Simulation summary

two-step thermal ALD of Rh on the Rh(111) substrate (A: Rh(Me-amd)(CO)₂, B: (CH₃)₂NNH₂) (doses: 10 Pa for 2 s then 100 Pa for 10 s, with 5 s purges, Me-amd: N,N'-dimethylacetamidinate) was studied in a mean-field microkinetic model on rev-vdW-DF2 (worse than guessing on published processes) (remark: this model missed its lab check; the model has no sink for the precursor's carbon, so any that stays limits growth; self-limited growth, with solid C favoured; growth that counts as self-limited may still rise with the dose), where its net growth per cycle (GPC) of Rh at 300 °C equals 4.0 atoms/nm².

Within a mean-field microkinetic model on r2SCAN+rVV10//rev-vdW-DF2 (worse than guessing on published processes), the RhCl₃/SiH₄ thermal ALD process for RhSi on Si-terminated RhSi(011) (MnP type, b < a < c setting) (doses: 10 Pa for 2 s then 100 Pa for 10 s, with 5 s purges) (remark: this model missed its lab check; growth from the precursor alone may be false; some by-products' volatility is assumed; saturation is unsure, as dense layers rebuild the surface; self-limited growth; the amount may depend on the film's assumed reach) is found to have a net growth per cycle (GPC) of Rh at 200 °C of 4.4 atoms/nm² and a net growth per cycle (GPC) of Si at 200 °C of 5.8 atoms/nm².